First-principles data

Within r2SCAN, potassium hexafluororhenate(IV) (K<sub>2</sub>ReF<sub>6</sub>) in No. 164 is found to have a bulk modulus of 36 GPa.
Within HSE06, USbS in No. 139 is found to have a net moment of 0.87 μB per atom.
BaCa<sub>2</sub>Sc<sub>4</sub>O<sub>9</sub> in No. 166 was studied in LDA (VWN), where its computed band gap equals 2.37 eV.
Within PBEsol, Ba<sub>2</sub>MgS<sub>3</sub> in No. 164 (remark: without LO-TO splitting) is found to have a top optical phonon of 290 cm⁻¹.
RuPt in No. 123 was studied in PBEsol, where its density of states within about 0.2 eV of the Fermi level equals 1.359 states/eV per atom and its mean Fermi velocity equals 4.967 10⁵ m/s.
orthorhombic Zn2AlNSe2 in Cmc2_1, no. 36 was studied in SevenNet-0+D3(BJ) (machine-learned potential), where its lowest optical phonon at the zone centre (negative if imaginary) equals 64.69 cm⁻¹.
Within MACE-MPA-0 (machine-learned potential), Zr<sub>6</sub>CuGa<sub>2</sub> in No. 189 (remark: without LO-TO splitting) is found to have a top optical phonon of 180 cm⁻¹.
In<sub>2</sub>GaAlP<sub>4</sub> in No. 160 (-1.6% (0001) biaxial strain) was studied in r2SCAN, where its volume equals 22.4 Å³ per atom.
Within HSE06, CuGe2P3 in Cc (at 1 GPa) is found to have a computed band gap of 0.70 eV. Experiment gives CuGe2P3 (phase not stated) at ambient pressure a band gap of 0.9 eV (298 K).
Within HSE06, Bi<sub>2</sub>TeO<sub>6</sub> in No. 41 is found to have a computed band gap of 2.76 eV.
Within PET-OMat-S (machine-learned potential), LiBa<sub>2</sub>CuAs<sub>2</sub> in No. 187 is found to have a bulk modulus of 44 GPa.
Within PBEsol, Ge<sub>2</sub>ZrSnO<sub>6</sub> in No. 123 (remark: without LO-TO splitting) is found to have a top optical phonon of 811 cm⁻¹.
Within r2SCAN, Cd6S2Se3Te in Pm (-1.6% uniaxial strain along [001]) is found to have a volume of 28.5 Å³ per atom.
SrY<sub>2</sub>F<sub>8</sub> in No. 123 was studied in PBEsol, where its mean electron mass equals 0.71 electron masses.
Within PBEsol, SnAl<sub>2</sub>GeP<sub>4</sub> in No. 42 is found to have a density of states within about 0.2 eV of the Fermi level of 0.145 states/eV per atom.
Within r2SCAN, L11 PtCu in No. 166 (ε<sub>biax</sub> = +1.6% in the (10-10) plane, all other strains zero) (remark: doubtful) is found to have an energy relative to the unstrained cell of 9.825 meV/atom.